Calculations on the (100) surface of Ti2W2CN [I-4m2] (8.4-Å-thick slab) with vdW-DF yield a work function of 3.56 eV.

With vdW-DF3-opt2, we obtain for the (10-10) surface of Ti6CoSe2 [P-62m] (5.9-Å-thick slab) a work function of 3.99 eV.

With DFT-LDA, we obtain for the (110) surface of Ti3Cu2Ga [P4/mmm] (3.9-Å-thick slab) a work function of 4.01 eV.

With DFT-LDA, we obtain for the (101) surface of Sc4Zr5 [I4/mmm] (8.1 Å film) a work function of 3.50 eV.

With hybrid DFT (HSE06), we obtain for the (110) surface of Sr2MgSn [Fm-3m] (11.3-Å-thick slab) (remark: doubtful) a work function of 2.83 eV.

Calculations on the (100) surface of CuAl2AsSe2 [I-4m2] (9.9 Å film) with PBEsol+D3(BJ) yield a work function of 4.47 eV.

With DFT (PBEsol), we obtain for the (010) surface of TiV2C2 [Immm] (8.0 Å film) a work function of 4.13 eV.

With optB86b-vdW, we obtain for the (10-10) surface of TiCu3 [P63/mmc] (9.2-Å-thick slab) a work function of 4.19 eV.

Calculations on a film, in (11-20) orientation, of IrCu3Al6 (thickness t ≈ 8 Å) with DFT-LDA yield a work function of 4.67 eV.

With DFT (PBEsol), we obtain for the (100) surface of Cu8Si [I4/mmm] (15.0-Å-thick slab) a work function of 4.42 eV.

With hybrid DFT (HSE06), we obtain for the (100) surface of TaNb2Ge2 [P4/mbm] (6.8 Å film) a work function of 4.24 eV.

With MS-PBEl, we obtain for the (10-10) surface of Au3Ag3Al2 [P-62m] (12.5 Å film) a work function of 4.55 eV.

Calculations on the (100) surface of Rb2RuCl5Br [I4mm] (10.6-Å-thick slab) with DFT (PBEsol) yield a work function of 5.80 eV.

With DFT (r2SCAN), we obtain for the (010) surface of Y2ScAu [Imm2] (12.7-Å-thick slab) a work function of 3.40 eV.

With DFT (r2SCAN), we obtain for the (11-20) surface of Au3Cu [R-3m] (7.1-Å-thick slab) a work function of 4.88 eV.

Calculations on the (11-20) surface of InAu2Sb [R-3m] (10.4-Å-thick slab) with hybrid DFT (HSE06) (remark: doubtful: the cell's symmetry or starting geometry may have kept it from a lower structure) yield a work function of 4.51 eV.

With HISS, we obtain for the (10-10) surface of ZrTa2 [P63/mmc] (14.4-Å-thick slab) a work function of 3.92 eV.

Calculations on the (100) surface of Pd5Cu2Sb [I4/mmm] (6.1-Å-thick slab) with hybrid DFT (HSE06) yield a work function of 4.68 eV.

With DFT (PBEsol), we obtain for the (11-20) surface of Co4Pt2Cu [R-3m] (3.9 Å film) a work function of 4.95 eV.

Calculations on the (101) surface of ZrPd5In4 [P4/mmm] (13.0 Å film) with DFT (PBEsol) yield a work function of 4.44 eV.

With DFT (PBEsol), we obtain for the (100) surface of Hf2Ga5 [P4/mbm] (14.0-Å-thick slab) a work function of 4.01 eV.

Calculations on the (100) surface of PtB [I4/mmm] (7.6-Å-thick slab) with DFT (PBEsol) yield a work function of 5.20 eV.

Calculations on the (110) surface of Ti3IrO [Cmcm] (11.4-Å-thick slab) with DFT (PBEsol) (remark: doubtful: the cells may differ in a second way, such as a distortion that only some of them made, so their differences needn't come from the stated change) yield a work function of 3.48 eV.

Calculations on the (001) surface of Ti2Nb2C3 [C2/m] (10.5 Å film) with DFT (r2SCAN) yield a work function of 3.40 eV.

Calculations on the (100) surface of Au7CuAl2 [I4/mmm] (6.2-Å-thick slab) with DFT (r2SCAN) yield a work function of 4.67 eV.

With DFT (PBEsol), we obtain for the (101) surface of Cu2PS4 [I-42m] (13.8 Å film) a work function of 5.69 eV.

With DFT (r2SCAN), we obtain for the (110) surface of Ta3V2C5 [I4/mmm] (4.3-Å-thick slab) (remark: doubtful) a work function of 3.37 eV.

With DFT (r2SCAN), we obtain for the (010) surface of MnFe4PtNi2 [Cm] (6.8 Å film) a work function of 4.05 eV.

With DFT (PBEsol), we obtain for the (010) surface of V3Al [Cmmm] (6.4-Å-thick slab) a work function of 4.74 eV.

With hybrid DFT (HSE06), we obtain for the (110) surface of TaNbMoCr [F-43m] (8.9-Å-thick slab) a work function of 4.64 eV.

Calculations on the (010) surface of RuCoCu2Al5 [Imm2] (12.3-Å-thick slab) with DFT (PBEsol) yield a work function of 4.26 eV.

With DFT (r2SCAN), we obtain for the (100) surface of CaRuRhC2 [I-4m2] (11.1-Å-thick slab) a work function of 4.70 eV.